First-principles data

[r²SCAN] KN₂P (I-42d): ab-plane effective electron mass = 1.7 m_0, conduction-band effective mass along c = 0.87 m_0
[r2SCAN+rVV10] AgBr₆NaZn₂ (C2/c): mn* at 6° to the bc-plane normal = 0.29 m_0, me* perpendicular to that axis = 0.33 m_0
[r2SCAN+U] Ca₂CrHfO₆ (P2₁/c): mn* at 19° to the bc-plane normal = 6.1 m_0, me* (19° from [001]) = 14 m_0, electron effective mass along [010] = 15 m_0
[r2SCAN+rVV10] C₁₇H₁₀N₄O₅ (C2/c): me* (3° from [001]) = 1.7 m_0, mn* at 3° to the bc-plane normal = 46 m_0, electron effective mass along [010] = 48 m_0
[r2SCAN+rVV10] K3P (P63/mmc): ab-plane effective electron mass = 0.23 m_0, conduction-band effective mass along c = 0.17 m_0
[r2SCAN+rVV10] Br₈Ge₂PuRb (P-1): electron effective mass at 4° from the b axis = 13 m_0, electron effective mass at 2° from the a axis = 23 m_0
[r2SCAN+rVV10] C₁₀H₁₀N₂ (P2₁): effective mass mn* for electrons 18° away from [10−1] = 12 m_0, electron effective mass along [010] = 15 m_0, effective mass mn* for electrons 8° away from [101] = 41 m_0
[r2SCAN+U] Br₄Li₂Ni (Cmmm): conduction-band effective mass along c = 1.7 m_0, effective electron mass in the a direction = 4.2 m_0